First-principles data

| Formula | Case | Method | Remark | Result |
|---|---|---|---|---|
| monoclinic zirconium oxide | H$_\text{i}$–La$_\text{Zr}$ center, defect charge of -2 | r2SCAN | such values missed their lab check | O 1s binding energy shift relative to defect-free bulk in the initial-state approximation (single atom 1.9 Å from the defect centre) -0.76 eV; O 1s binding energy shift relative to defect-free bulk in the initial-state approximation (single atom 2.1 Å from the defect centre) -0.66 eV; O 1s binding energy shift relative to defect-free bulk in the initial-state approximation (single atom 2.7 Å from the defect centre) -0.44 eV; initial-state O 1s core-level binding-energy shift relative to the perfect crystal (single atom 2.8 Å from the defect center, lower value of the 2 inequivalent sites at that distance) -0.55 eV; O 1s BE(defective) − BE(pristine), initial state only, single atom, higher-valued of 2 kinds of site at 2.8 Å from the defect centre -0.28 eV; O 1s binding energy shift relative to defect-free bulk in the initial-state approximation (single atom 2.9 Å from the defect centre) -0.19 eV |
| monoclinic hafnium dioxide | Sc$_\text{Hf}$–Nb$_\text{Hf}$ center, defect charge of 0 | r2SCAN | such values missed their lab check | O 1s binding energy shift relative to defect-free bulk in the initial-state approximation (single atom 0.6 Å from the defect centre) 0.68 eV; O 1s binding energy shift relative to defect-free bulk in the initial-state approximation (single atom 2.3 Å from the defect centre) 0.37 eV; initial-state O 1s core-level binding-energy shift relative to the perfect crystal (single atom 2.4 Å from the defect center, lower value of the 2 inequivalent sites at that distance) -0.23 eV; O 1s BE(defective) − BE(pristine), initial state only, single atom, higher-valued of 2 kinds of site at 2.4 Å from the defect centre 0.52 eV; O 1s binding energy shift relative to defect-free bulk in the initial-state approximation (single atom 2.8 Å from the defect centre) -0.29 eV; initial-state O 1s core-level binding-energy shift relative to the perfect crystal, averaged over 2 atoms 2.9 Å from the defect center -0.17 eV |
| cubic indium sesquioxide | Ti$_\text{In}$–C$_\text{O}$ center, In site (6 × O, 2.13–2.23 Å), q = +1 | r2SCAN | such values missed their lab check | initial-state O 1s core-level binding-energy shift relative to the perfect crystal, averaged over 2 atoms 3.8 Å from the defect center 0.12 eV; O 1s binding energy shift relative to defect-free bulk in the initial-state approximation (single atom 4.0 Å from the defect centre) -0.03 eV; O 1s binding energy shift relative to defect-free bulk in the initial-state approximation (single atom 4.4 Å from the defect centre) 0.66 eV; O 1s binding energy shift relative to defect-free bulk in the initial-state approximation (single atom 4.6 Å from the defect centre) 0.61 eV |